DFT results

## reconstructed a-InGaZnO<sub>4</sub> surface with OH, further modified with 5.2 HF per nm², recoil ejection of ZnF from the surface, one trajectory at a recoil energy of 10.98 eV, collective outward-normal kick to ZnF including bridging ligands, 3 Zn-O, 1 Zn-F and 1 F-Zn surface bonds, Zn 3.80 Å below the highest atom, 1.16 nm² cell, 0 K, departing species defined as the kicked atoms and any ligands hanging on them, excluding any that split off
r²SCAN molecular dynamics results
remark: may be off, as the trajectory didn't conserve energy well; a learned potential made the glass
force pulling the departing fragment back (at 101.79 fs): 1.23 eV/Å
force pulling the departing fragment back (at 124.11 fs): -0.27 eV/Å
force pulling the departing fragment back (at 148.11 fs): 1.99 eV/Å
force pulling the departing fragment back (at 179.61 fs): -0.80 eV/Å
force pulling the departing fragment back (at 212.39 fs): 1.59 eV/Å
force pulling the departing fragment back (at 263.39 fs): 0.65 eV/Å

## reconstructed clean m-HfO<sub>2</sub>(001) surface, subsequently with O exchanged for 2 Br (0.9 per nm²), recoil ejection of HfBr from the surface, kick along the outward normal to the group HfBr as a whole with ligands that it shared with its neighbours, which has 4 Hf-O and 1 Hf-Br bonds to the surface and whose Hf lies 1.93 Å below the highest atom, 1.06 nm² cell at 0 K, one trajectory after a recoil of 22.05 eV, the departing fragment being the kicked atoms with any ligands that hung on them, less any that have broken away
r²SCAN molecular dynamics results
force pulling the departing fragment back (at 118.91 fs): 2.35 eV/Å
force pulling the departing fragment back (at 142.34 fs): 4.64 eV/Å
force pulling the departing fragment back (at 175.34 fs): 1.91 eV/Å
force pulling the departing fragment back (at 211.34 fs): -0.74 eV/Å
force pulling the departing fragment back (at 250.34 fs): 0.72 eV/Å

## (100) face of silicon, 2×1 reconstructed and covered with one hydrogen per dimer atom, after gaining 5.1 HCl units per square nanometer, recoil ejection of Cl from the surface, kick along the outward normal to the Cl atom, which has 1 Cl-Si bond to the surface and is outermost, 1.18 nm² cell at 0 K, one trajectory after a recoil of 4.585 eV, the departing fragment being the kicked atoms with any ligands that hung on them, less any that have broken away
r²SCAN molecular dynamics results
force pulling the departing fragment back (at 297.62 fs): 1.56 eV/Å
force pulling the departing fragment back (at 471.42 fs): -0.19 eV/Å